Calculated properties

LDA on r2SCAN+rVV10 geometries predicts that an isolated slab with 5 metal-atom layers built from bulk P21/c Hf0.5Zr0.5O2 in the (111) orientation (Hf and Zr alternating plane by plane, 1 surface O swapped for 2 F apiece on each side of a cell of area 49 Å²) (remark: not checked against measurements) has a surface energy (mean of both faces, relative to the crystal and free HF and H2O at 0 K) of 0.79 J/m², an energy relative to the bulk monoclinic (P21/c) phase and free HF and H2O at 0 K of 242.1 meV per cation, an energy change from the bare film (per O replaced by 2 F, taking up HF and giving off H2O, negative if favorable) of -2.405 eV and a magnitude of the difference between its faces' vacuum levels of 0.02 eV.
one-shot HSE06 on r2SCAN+rVV10 orbitals and geometries gives an unsupported (101) nanosheet comprising 5 cationic layers of t-HfO2 (P42/nmc) (indexed in a 3.6 × 3.6 × 5.2 Å basis, double-sided HCl adsorption, 1 per side per 45 Å² cell) (remark: not checked against measurements) a surface energy (mean of both faces, relative to the crystal and free HCl at 0 K) of 0.49 J/m², an energy relative to the bulk monoclinic (P21/c) phase and free HCl at 0 K of 293.5 meV per cation, an energy of the crystal that it was cut from relative to the bulk monoclinic (P21/c) phase of 155.5 meV per cation and an energy change from the bare film (per HCl taken up, negative if favorable) of -1.976 eV.
PBEsol on r2SCAN+rVV10 geometries predicts that an unsupported 6-cation-layer ZrO2 (100) slab cleaved from the centrosymmetric orthorhombic Pbcn phase (indexed with a = 5.0 Å, b = 5.6 Å, c = 5.2 Å, no adsorbates) (remark: not checked against measurements; the Pbcn crystal isn't quite a minimum; it may have no barrier to the lower form; only metastable) has a surface energy (mean of both faces) of 1.91 J/m², an energy relative to the bulk monoclinic (P21/c) phase of 738.6 meV per cation and a magnitude of the difference between its faces' vacuum levels of 0.05 eV.